First-principles data

According to DFT-r2SCAN, orthorhombic Co11Fe7 (Cmmm) has a shear modulus of 113 GPa and a Young's modulus of 286 GPa.
According to r2SCAN+U+rVV10, Fe(NO3)2 (P21/c) has a magnetic moment of 0.00 μB/atom.
According to HSEsol, orthorhombic BiBO3 (bismuth orthoborate) (P212121) has a theoretical least direct gap of 4.90 eV, a density of 7.02 g/cm³ and an energy above competing phases of 37 meV/atom.
At the DFT-r2SCAN level, monoclinic La2Sr3Te2O12 (P21/c) shows a magnetic moment of 0.00 μB/atom.
At the DD-r2SCANH with spin-orbit coupling level, orthorhombic WCuAgS4 (I222) shows an excess of the least direct gap over the band gap by DD-r2SCANH of 0.36 eV.
According to DFT-r2SCAN, triclinic Ir4Na5O12 (P-1) has a density of 7.04 g/cm³, an energy above competing phases of 43 meV/atom and a cohesive energy of 4.45 eV/atom.
At the DFT-PBEsol level, orthorhombic Pr3Si2B15 (Pmma) shows a volume of 11.2 Å³/atom.
At the DFT-r2SCAN level, orthorhombic Ta5CrS4 (Aem2) shows a volume of 17.6 Å³/atom.
According to r2SCAN+rVV10, the (20-21) surface of LiSr2AsSe (P63/mmc) (remark: may be polar) has a surface energy of 0.82 J/m2.
According to DFT-r2SCAN, tetragonal PdY2 (I4/mmm) has a bulk modulus of 66 GPa.
According to DFT-PBEsol, orthorhombic Rh4CsGeSiAs (Pmmm) has a formation energy of -0.59 eV/atom.
At the r2SCAN+rVV10 level, monoclinic Bi17RhMg18CaNa17 (Cm) shows a density of 4.96 g/cm³, an energy above competing phases of 44 meV/atom, a cohesive energy of 2.40 eV/atom and a states at Fermi level of 0.04 per eV per atom.
According to DFT-r2SCAN, orthorhombic Al6Dy5LaO18 (Pmc21) (remark: 4f moments left out) has a magnetic moment of 0.00 μB/atom.
According to r2SCAN+rVV10, rhombohedral GaInS2 (R3m) has a volume of 23.9 Å³/atom.
According to DFT-PBEsol, orthorhombic RuSiAsP (Pmc21) has a formation energy of -0.39 eV/atom.
Experimentally, Zn2P2S6 (C2/m) has a density of 3.207 g/cm³ (monoclinic, calculated from X-ray cell). At the r2SCAN+rVV10 level, Zn2P2S6 (C2/m) shows a density of 3.23 g/cm³, an energy above competing phases of -3 meV/atom and a cohesive energy of 3.42 eV/atom.
At the DFT-r2SCAN level, TmAu3 (I4/mmm) shows a formation energy of -0.74 eV/atom.
At the DFT-r2SCAN level, rhombohedral SnB6 (R-3m) shows a density of 3.62 g/cm³, an energy above competing phases of 207 meV/atom and a cohesive energy of 5.57 eV/atom.
According to DFT-r2SCAN, the (001) surface of CdSc5N5 (P4/mmm) has a surface energy of 0.43 J/m2.
According to r2SCAN+rVV10, rhombohedral Na2SiTeO6 (R3) has a formation energy of -2.03 eV/atom.
According to DFT-r2SCAN, LiGdMg14Se16 (I4/mmm) (remark: the magnetic order is undecided) has a largest atomic moment of 0.89 μB and a magnetisation of 0.02 T.
At the DFT-r2SCAN level, orthorhombic Zr4Si5Se (Cmcm) shows a formation energy of -0.94 eV/atom.
At the BEEF-vdW level, tetragonal Os3GdNaSi3 (P4/nmm) shows a density of 9.62 g/cm³, an energy above competing phases of 46 meV/atom and a states at Fermi level of 0.33 per eV per atom.
At the DFT-r2SCAN level, rhombohedral ZnCaBa4Se2O12 (R-3m) shows a magnetic moment of 0.00 μB/atom.